Simulation summary

NbTa₂P, (010) surface slab, about 14 Å thick (on the ordered crystal's own axes), with Mo for the outermost Nb; DFT-PBEsol; average DOS within approximately ±0.2 eV of the Fermi level 0.659 states/eV per atom
SnSc₃O in P4/mbm, no. 127; r2SCAN+rVV10; average DOS within approximately ±0.2 eV of the Fermi level 0.691 states/eV per atom
BaGeAs, (112̄0) surface slab, about 9 Å thick, with Al for the outermost As; DFT-HSE06; average DOS within approximately ±0.2 eV of the Fermi level 0.407 states/eV per atom
In2Sn in C2/m, (001) surface, 13.0 Å film; DFT-r2SCAN (remark: doubtful); average DOS within approximately ±0.2 eV of the Fermi level 0.396 states/eV per atom